First-principles data

Compound, Symmetry, Case, Method, Remark, Result
FeCo3Pd2(11-20), P3m1, 5.2 Å thick film, PET-OMat-S (machine-learned potential), -, surface energy per unit area 1.88 J/m²
NaScS2, R-3m, "As substituting for S, 1 in 14", DFT (PBEsol), "doubtful: the moment doesn't fit the electron count, so bands are partly filled on this k-mesh", calculated widest band gap in the vicinity of the Fermi level 1.122 eV; calculated gap between the highest occupied and lowest unoccupied levels 0.000 eV
Cu4Ge2Te5Se, P1, -, AM05, doubtful: it includes the strain energy of another functional's geometry, enthalpy of mixing ΔH_mix from the Cmc21 end members Cu2GeSe3 and Cu2GeTe3 4.183 meV atom⁻¹
Ba6Pd2Zn, P-31m, -, HISS, -, N(E) within ~0.2 eV of EF 0.482 states/eV per atom
Ti2SnS4Te2, Cm, -, optB88-vdW, -, formation enthalpy -1.01 eV/atom
Y4CoAg, C2/c, "(001) surface, 11.6 Å film", hybrid DFT (HSE06), doubtful: it includes the strain energy of another functional's geometry, surface energy per unit area 1.17 J/m²
Heusler ZrRu2Sn, -, "In_Sn, sublattice concentration 1/8", SevenNet-l3i5 (machine-learned potential), -, energy of substitution 0.36 eV
V6Pd3NiAg2, C2/m, -, optPBE-vdW, -, atomic volume 14.4 A^3/atom